At the DFT-r2SCAN level, Bi(Zr) in monoclinic zirconium oxide in #14 (net spin 0 μB at charge +1 and 1 μB at charge 0) (remark: one charge is never the lowest (negative U); such energies were too low in their lab check) shows a vertical emission energy for recombination of a conduction band electron with the defect in charge state +1 of 1.76 eV and a vertical absorption energy for exciting an electron from the defect at charge 0 to the conduction band of 3.64 eV.

According to DD-r2SCAN, the F(C)–v(C) pair in 4H-carborundum (on the quasi-cubic site of C and the quasi-cubic site of C, net spin 0 μB at charge +3 and 1 μB at charge +2, in a metastable form at charge +3) (remark: such values missed their lab check) has a vertical emission energy for recombination of a conduction band electron with the defect in charge state +3 of 1.90 eV, a vertical absorption energy for exciting an electron from the defect at charge +2 to the conduction band of 3.05 eV, a vertical transition energy for radiative hole capture, initial charge state +2 of 0.46 eV and a vertical photoionisation energy for hole release from charge state +3 of 1.60 eV.

At the DD-r2SCAN level, Si on Hf's site next to a vacancy of O in HfZrO4 in Pc (on the O site with 2 Hf + 2 Zr neighbours at a mean 2.19 Å, net spin 1 μB at charge +1 and 0 μB at charge 0, in a metastable form at charge 0) (remark: one charge is never the lowest (negative U); the host also self-traps holes; such values missed their lab check) shows a vertical transition energy for radiative hole capture, initial charge state 0 of 3.70 eV and a vertical photoionisation energy for hole release from charge state +1 of 5.49 eV.

According to DD-r2SCAN, Ti on Ga's site next to a vacancy of O in beta-Ga2O3 in C2/m (on the Ga site with 6 O neighbours at a mean 2.00 Å and the O site with 4 Ga neighbours at a mean 2.01 Å, net spin 0 μB at charge +3 and 1 μB at charge +2) (remark: one charge is never the lowest (negative U); the pair isn't bound at some charges; such values missed their lab check) has a vertical emission energy for recombination of a conduction band electron with the defect in charge state +3 of 1.02 eV and a vertical absorption energy for exciting an electron from the defect at charge +2 to the conduction band of 3.34 eV.

According to DFT-HSE06, the W(Hf)–v(O) pair in baddeleyite-type hafnium dioxide (on the O site with 3 Hf neighbours at a mean 2.08 Å, net spin 3 μB at charge -1 and 2 μB at charge -2) (remark: the spin is unsure; the host also self-traps holes; such energies were too low in their lab check) has a vertical transition energy for radiative hole capture, initial charge state -2 of 3.90 eV.

According to DD-r2SCAN, Br(O) in bixbyite indium sesquioxide in #206 (net spin 0 μB at charge +3 and 1 μB at charge +2) (remark: such values missed their lab check) has a vertical emission energy for recombination of a conduction band electron with the defect in charge state +3 of 0.68 eV.

According to HISS, Sn on In's site next to W on In's site in InGaZnO4 in P2/m (with its cations ordered, on the In site with 6 O neighbours at a mean 2.19 Å and the In site with 6 O neighbours at a mean 2.19 Å, net spin 1 μB at charge +3 and 2 μB at charge +2, in a metastable form at charge +3) (remark: the pair isn't bound at some charges; such values missed their lab check) has a vertical emission energy for recombination of a conduction band electron with the defect in charge state +3 of 0.24 eV, a vertical absorption energy for exciting an electron from the defect at charge +2 to the conduction band of 2.52 eV, a vertical transition energy for radiative hole capture, initial charge state +2 of 1.53 eV and a vertical photoionisation energy for hole release from charge state +3 of 3.80 eV.